Computed values

Q: What does r2SCAN meta-GGA give for CsSrRu₂Rh₂As₄ (space group P-4m2, #115)?
A: The shear modulus of elasticity is 32 GPa and the Young's modulus E is 82 GPa.

Q: What does DFT (PBEsol) give for the (0001) face of Cr₂Pt₂N (space group P6₃/mmc, #194) (treated as non-magnetic)?
A: The E_vac − EF is 5.39 eV.

Q: What does r2SCAN meta-GGA give for Ca₃Sc₄O₉ (space group Amm2, #38)?
A: The shear modulus of elasticity is 83 GPa and the Young's modulus E is 211 GPa.

Task: estimate the r2SCAN meta-GGA result for La₂NiSi (space group P2₁/m, #11).
Answer: enthalpy of formation -0.59 eV atom⁻¹

Q: What does r2SCAN meta-GGA give for Hg₃InAsSF₄ (space group P3m1, #156)?
A: The magnetization M is 0.00 μB/atom.

When PtS (P42/mmc) is measured, the optical gap is 0.8 eV (298 K).
Task: estimate the HSE06 hybrid DFT result for PtS (platinum(II) sulfide) (space group P4₂/m, #84).
Answer: theoretical direct band gap 1.36 eV

Task: estimate the r2SCAN meta-GGA result for Fe₆SiSb₃ (space group P6₃/m, #176).
Answer: K0 73 GPa

Task: estimate the r²SCAN+rVV10 result for In₁₀Ga₄Se₂₁ (space group P31c, #159).
Answer: volume per atom 27.2 Å³ per atom

Task: estimate the r2SCAN meta-GGA result for the (001) face of TlV₄Se₄S₄ (space group Cm, #8) (a different cut).
Answer: surface energy per unit area 0.12 J m-2

Q: What does r2SCAN meta-GGA give for CaZn2WN4 (space group Pbca)?
A: The K0 is 131 GPa.

Task: estimate the r2SCAN meta-GGA result for the (100) face of Ca₂LaRu₂O₇ (space group Cmc2₁, #36) (remark: on (100), with the saddle 1.05 eV below the gas).
Answer: r²SCAN barrier height Eb for dissociative chemisorption of gaseous H₂O 0.00 eV

Q: What does r2SCAN meta-GGA give for the (310) surface of MnCo4Ge6 (space group I-42m)?
A: The surface energy per unit area is 1.36 J m-2.

Q: What does DFT (PBEsol) give for CdTe₂ (space group Pnnm, #58)?
A: The magnetization M is 0.00 μB/atom.

Q: What does r2SCAN meta-GGA give for Zr10Sn3Ge4 (space group P31m) (no spin)?
A: The theoretical E_gap is 0.00 eV.

Q: What does r2SCAN meta-GGA give for NiAl₃Si₂O₁₀ (space group Pca2₁, #29) (remark: the magnetic order is undecided)?
A: The site magnetic moment (max.) is 0.91 Bohr magnetons, the magnetisation μ0M is 0.07 T and the energetic preference for ferromagnetism over the lowest-lying alternative ordering is 0.0 meV per magnetic atom.

Task: estimate the r2SCAN meta-GGA result for La₆Ac₂O₁₀NF (space group P2/m, #10).
Answer: shear modulus of elasticity 42 GPa and Young's modulus E 112 GPa